Cd2SnGeP4 in I-4; SCAN0; computed minimum direct band gap: 2.326 eV
Fe3Mn in #221; HSE (remark: without LO-TO splitting); maximum zone-center phonon frequency (no LO-TO splitting): 289 1/cm
Cd2Co2Ge in #164; HSE; ΔEf: 0.36 eV atom⁻¹
SrMgCu2Ag2 in P-3m1; GGA-PBEsol; computed bandgap energy: 0.00 eV
NiTaSi in #216, biaxial ε∥ = -2%, (001) plane; TM; density of states within about 0.2 eV of the Fermi energy: 0.685 states/eV per atom; average vF: 3.999 10⁵ m/s; strain energy per atom: 12.28 meV per atom; average in-plane normal stress (+ tensile, − compressive): -6.581 GPa
W2VC2Si in Amm2; MACE-MPA-0 (machine-learned potential) (remark: without LO-TO splitting); maximum zone-center phonon frequency (no LO-TO splitting): 551 1/cm
TiSc2N in #71; PET-OMAD-S (machine-learned potential); lowest zone-center optical phonon frequency (negative if imaginary): 184.6 1/cm
Ba4OSe3 in #166; r²SCAN; conduction-band effective mass: 0.44 m0
SnPtZr in #189; GGA-PBEsol (remark: doubtful: the average over energy may be far from the value at the Fermi level itself, and can even change the other way); density of states within about 0.2 eV of the Fermi energy: 0.625 states/eV per atom
SrCa2TeO6 in R-3; GGA-PBEsol; ΔEf: -2.40 eV atom⁻¹
MnCr2 in #63, biaxially strained by +1.6% in the (010) plane, cell otherwise fixed; CHGNet 0.3.0 (machine-learned potential) (remark: without LO-TO splitting); maximum zone-center phonon frequency (no LO-TO splitting): 187 1/cm
dititanium nitride (Ti2N) in #162; GGA-PBEsol; bulk modulus B0: 215 GPa